First-principles data

crystal  space group  case  method  remark  result
Yb3GdCu8  P-4m2  -  MACE-MPA-0 (machine-learned potential)  -  mean atomic volume 17 Å³/atom
HgSb$_{2}$  P-3m1  $\mathrm{Bi_{Sb}}$, Bi doping level: 16.7%  optB88-vdW  -  density of states N(E) averaged over approximately E$_{F}$ ± 0.4 eV 0.352 states/eV per atom
silver metaborate (AgBO$_{2}$)  C2/c  -  GGA-PBEsol  -  lowest optical phonon frequency at Γ (imaginary shown as negative) 93.23 cm⁻¹; ε$_{∞}$ (isotropic average) 3.839; directionally averaged long-wavelength refractive index 1.959
PtGeTe  P213  (001) surface, 12.5 Å film  EV93  -  work function Φ 4.2 eV
SrCu$_{2}$GeS$_{4}$  P3$_{2}$21  neutral $\mathrm{S_{i}}$, relative to the pure elements, supercell of 24 atoms  BEEF-vdW  doubtful: it includes the strain energy of another functional's geometry  formation energy 1.2 eV
(10-11)-oriented BaMg$_{2}$P$_{2}$O$_{8}$ surface  P-3  8.0 Å thick film  r²SCAN  -  surface energy 0.5 J m-2
Sn4SSe7  Cm  sheet, 2 layers  HSE06+D3(BJ)  doubtful  electron effective mass m* 0.31 m₀
ordered WS$_{1.5}$Te$_{0.5}$  -  vanadium replacing tungsten (next to 5 S and 1 Te) in a sheet, site fraction 1/12  r²SCAN  doubtful  electron affinity 5.7 eV
(010)-oriented HfMoN$_{2}$ surface  Pnma  7.5 Å thick film  r²SCAN  -  average nearest-neighbor distance 2.070 Å; slab thickness between the outermost nuclei 6.042 Å; minimum distance between any two atoms 1.974 Å
HfW3C4  C2/m  (010) surface, 7.8 Å film  HSE  -  density of states N(E) averaged over approximately E$_{F}$ ± 0.2 eV 0.357 states/eV per atom
Zr2TiS4Se2  Cm  sheet, 1 layer  HSE03  -  computed smallest valence-to-conduction band gap at the same k-point 1.183 eV
Ti4Ni2P3  Amm2  (010) surface, 21.4 Å film  HSEsol  -  computed band gap 0.0 eV
BaPtGaSn2  I4mm  -  vdW-DF  -  density of states N(E) averaged over approximately E$_{F}$ ± 0.4 eV 0.372 states/eV per atom
SbVO4  I41md  -  PBEsol+DMFT  -  maximum PM-phase persistent d-shell moment 1.944 μ_B; largest unscreened (instantaneous) d-shell local moment 2.151 μ_B
(100)-oriented BaCu$_{2}$Si surface  Pmmn  6.2 Å thick film  GGA-PBEsol  -  work function Φ 3.3 eV
Ba$_{6}$TiO$_{8}$  Fm-3m  -  rigid-ion Morse (force field)  -  mean atomic volume 21 Å³/atom
ordered GaTe$_{0.25}$S$_{0.75}$  Cm  free-standing 2D crystal, number of layers: 1  rVV10  doubtful  electron affinity 4.2 eV
Ba$_{2}$Au$_{2}$SnAs  P-6m2  -  MACE-MPA-0 (machine-learned potential)  -  single-crystal elastic constant C44 22.36 GPa; isotropic Poisson ratio (VRH) 0.265; polycrystalline longitudinal sound velocity 3.001 km/s; polycrystalline shear wave velocity 1.696 km/s; elastic-constant Debye temperature T$_{D}$ 179.8 K
chromium triiodide (CrI$_{3}$)  -  $\mathrm{Mn_{Cr}}$ in a sheet, site fraction 1/8  r²SCAN  -  lattice parameter a 6.989 Å; vertical height h between the lowest and highest atoms 3.189 Å; ⟨d⟩ from the doped site to its 6 NNs 2.799 Å; per-atom area change ΔA/A$_{0}$ 0.396 %
Y2Cu4AlGe3  C222  -  HSE  -  density of states N(E) averaged over approximately E$_{F}$ ± 0.4 eV 0.259 states/eV per atom
(001)-oriented YRuSn$_{2}$ surface  Cmcm  14.7 Å thick film  r²SCAN  -  computed band gap 0.0 eV
(001)-oriented Ir$_{2}$Ni surface  I4/mmm  10.8 Å thick film  vdW-DF-C09  doubtful: it includes the strain energy of another functional's geometry  surface energy 3.9 J m-2
Ti$_{3}$NbGe$_{8}$  C222  neutral $\mathrm{V_{Ti}}$ (site 2 of 2), relative to the pure elements, supercell of 24 atoms  r²SCAN  -  formation energy 3.3 eV
Ba2PN3  P-1  -  r2SCAN+D3(BJ)-ATM+SOC  doubtful: it includes the strain energy of another functional's geometry  heat of formation -1.2 eV/atom